[r²SCAN] orthorhombic MgCdB₂₄C₄ [Imm2]: calculated bandgap energy = 2.15 eV
[DD-r2SCANH with spin-orbit coupling] monoclinic CsRb₂GaOS₂ [P2₁/c]: calculated bandgap energy = 5.13 eV
[HSE06] Ca2Ti3O8 [Cmmm]: calculated bandgap energy = 3.06 eV
[HSE06] triclinic Tb₄FeCr₃O₁₂ [P1̄] (remark: 4f levels left out): calculated bandgap energy = 3.15 eV
[r²SCAN] orthorhombic YScGaSbO₇ [Imma]: calculated bandgap energy = 3.61 eV
[r²SCAN] cubic AlF₃ [Fd3̄m]: calculated bandgap energy = 9.10 eV; vs experiment: AlF3 (R-3c): band gap = 11.0 eV (approximate value)
[HSE06] rhombohedral Ca₃Mg₂O₂N₂ [R3̄m]: calculated bandgap energy = 3.76 eV
[HSE06] trigonal Mg(BF₄)₂ [P3̄m1]: calculated bandgap energy = 10.71 eV
[HSE06] cubic Li₂MgSi [F4̄3m]: calculated bandgap energy = 0.45 eV
[HSE06] TlYSe2 [R-3m]: calculated bandgap energy = 1.75 eV
[HSE06] monoclinic ZrNF [P2₁/c]: calculated bandgap energy = 3.29 eV
[r2SCAN+rVV10] monoclinic Mg₃ZnO₂(NO₃)(OH)₃ [P2₁]: calculated bandgap energy = 2.27 eV
[r²SCAN] trigonal ScTiTe₂ [P3̄m1]: calculated bandgap energy = 0.00 eV
[HSE06] orthorhombic Al₂TiO₅ [Pnma]: calculated bandgap energy = 4.78 eV
[HSE06] orthorhombic Mg₂CdV₂O₈ [Cmce]: calculated bandgap energy = 4.62 eV
[HSE06] rhombohedral BeInAsTe [R3m]: calculated bandgap energy = 1.63 eV